Compound, System, Theory, Remark, Result
"bare NiSi(010), in the setting Pnma, whose b is the shortest axis", "surface Si atom (bonded to 4 Ni and Si, and to O of the adsorbate; level with the adsorbate-free surface's top heavy atom) beside intact adsorbed MeOH, coverage 0.89 per nm²", PBEsol ΔSCF on r2SCAN+rVV10 geometries, "its lab check passed, but had no case like this; the thin slab distorts; the surface is metastable, as it has a lower form", "Si 2p3/2 binding energy (referenced to the Fermi level, calibrated to one measured line) 100.18 eV; Si 2p3/2 BE shift from the substrate signal 0.41 eV"
"CoSi₂(111) (bare, Si-Co-Si termination)", "surface Si atom (bonded to 3 Co and Si, and to N of the adsorbate; 1.4 Å below the adsorbate-free surface's top heavy atom) beside adsorbed atomic N, surface concentration Γ = 0.91 nm⁻²", RPBE ΔSCF on r2SCAN+rVV10 geometries, "its lab check passed, but had no case like this; a bond of the surface opens", "Si 2p3/2 binding energy (referenced to the Fermi level, calibrated to one measured line) 99.82 eV; Si 2p3/2 BE shift from the substrate signal 0.32 eV"
clean AlN(101̄0) surface, "Si atom (bonded to 3 C and Cl) of intact adsorbed SiMe3Cl, surface concentration Γ = 1.08 nm⁻²", PBEsol ΔSCF on r2SCAN+rVV10 geometries, "its lab check passed, but had no case like this; at best metastable, as a reacted form is lower", "Si 2p3/2 binding energy (referenced to the vacuum level of the adsorbate-free surface, calibrated to one measured line) 106.76 eV"
"Si(100)-(2×1), with one OH and one H on each dimer, and every OH on the same side of the row", "surface Si atom (bonded to O and 2 Si, and to O of the adsorbate; 1.5 Å below the adsorbate-free surface's top heavy atom) beside reacted MoO2Cl2 (inserted into a surface Si-Si bond), coverage 0.85 per nm²", r2SCAN ΔSCF on r2SCAN+rVV10 geometries, "its lab check passed, but had no case like this; other products may be lower", "Si 2p3/2 binding energy (referenced to the vacuum level of the adsorbate-free surface, calibrated to one measured line) 105.35 eV; Si 2p3/2 BE shift from the substrate signal 1.78 eV; initial-state contribution to the Si 2p3/2 core-level shift relative to the substrate peak 1.13 eV; Si 2p3/2 XPS shift due to final-state effects, measured from the substrate's own peak 0.65 eV"
α-cristobalite SiO₂(101) slab with single (Q3) silanols at a coverage of 4.9 nm⁻², "surface Si atom (bonded to 3 O, and to O of the adsorbate; 1.4 Å below the adsorbate-free surface's top heavy atom) beside the adsorbed product of the step OH* + CF3COOH → O2CCF3* + H2O, surface concentration Γ = 0.61 nm⁻²", PBEsol ΔSCF on r2SCAN+rVV10 geometries, "its lab check passed, but had no case like this; the product may have lower forms", "Si 2p3/2 binding energy (referenced to the vacuum level of the adsorbate-free surface, calibrated to one measured line) 108.80 eV; Si 2p3/2 BE shift from the substrate signal 0.40 eV"
"InGaZnO₄ (amorphous, bare surface)", "Si atom (in C6H16NSi; bonded to 2 H and N, and to O of the surface) of reacted SiH3(NiPr2) (split into C6H16NSi (on Ga and O) and H (on Zn)), surface concentration Γ = 0.86 nm⁻²", r2SCAN ΔSCF on r2SCAN+rVV10 geometries, "its lab check passed, but had no case like this; one small patch, and a learned potential made the glass; other products may be lower", "Si 2p3/2 binding energy (referenced to the vacuum level of the adsorbate-free surface, calibrated to one measured line) 107.61 eV"
"hydroxylated monoclinic HfO₂(1̄11) surface (2.3 terminal OH/nm², 2.3 bridging OH/nm²)", "Si atom (bonded to 2 N and 2 C) of intact adsorbed SiMe2(NMe2)2, surface concentration Γ = 0.76 nm⁻²", PBEsol ΔSCF on r2SCAN+rVV10 geometries, "its lab check passed, but had no case like this", "Si 2p3/2 binding energy (referenced to the vacuum level of the adsorbate-free surface, calibrated to one measured line) 106.18 eV"
uncovered (111) face of rhodium, "Si atom (in C6H18N3Si; bonded to 3 N, and to 2 Rh of the surface) of reacted SiH(NMe2)3 (split into C6H18N3Si (on Rh) and H (on Rh)), surface concentration Γ = 1.01 nm⁻²", RPBE ΔSCF on r2SCAN+rVV10 geometries, "its lab check passed, but had no case like this; other products may be lower", "Si 2p3/2 binding energy (referenced to the Fermi level, calibrated to one measured line) 100.77 eV"